crystal, functional, remark, Δ_rE for separately adsorbed species [eV]
the reaction CH2CHCHCH* + O* → CH2CHCCH* + OH* on Ru(10-15), r2SCAN+rVV10//rev-vdW-DF2, not checked against measurements, -0.02